Computed values

At the HSE06 hybrid DFT level, hexagonal Ba<sub>2</sub>KCsSb<sub>2</sub> (space group P-6m2, No. 187) (SL with (m, n) = (2, 2)) shows an E<sub>form</sub> of -0.9 eV atom⁻¹. At the MS2 level, tetragonal Pd<sub>2</sub>Ni<sub>2</sub>GeSi (space group P4mm, No. 99) (SL with (m, n) = (1, 1)) (remark: doubtful: it includes the strain energy of another functional's geometry) shows an E<sub>form</sub> of -0.3 eV atom⁻¹. At the MACE-MPA-0 (machine-learned potential) level, monoclinic Ag<sub>2</sub>Ca<sub>2</sub>SrBa (space group C2/m, No. 12) (SL with (m, n) = (2, 2)) shows an E<sub>form</sub> of -0.2 eV atom⁻¹. According to MS-PBEl, monoclinic Ga<sub>3</sub>Co<sub>2</sub>Mg<sub>2</sub> (space group C2/m, No. 12) (remark: doubtful: it includes the strain energy of another functional's geometry) has an E<sub>form</sub> of -0.2 eV atom⁻¹. At the rev-vdW-DF2 level, orthorhombic AgC<sub>2</sub>N<sub>3</sub> (silver dicyanamide) (space group Cmcm, No. 63) (remark: doubtful: it relaxed to a cell whose proportions differ from the given one's by over 8%) shows an E<sub>form</sub> of 0.4 eV atom⁻¹. In the lab, CaMoO4 (I41/a) shows a formation enthalpy of -1541.4 kJ/mol, or -2.6626 eV/atom (single crystal, 298 K). According to GGA-PBEsol, powellite (calcium molybdate) has an E<sub>form</sub> of -2.6 eV atom⁻¹. According to WC, tetragonal Cd<sub>2</sub>Co<sub>2</sub>AuRhTa<sub>2</sub> (space group P-4m2, No. 115) (SL with (m, n) = (1, 1)) has an E<sub>form</sub> of 0.0 eV atom⁻¹. At the PET-OMAD-S (machine-learned potential) level, a 2D slab of Ti<sub>2</sub>PSe<sub>2</sub> (remark: doubtful: it includes the strain energy of another functional's geometry) shows an E<sub>form</sub> of -1.2 eV atom⁻¹.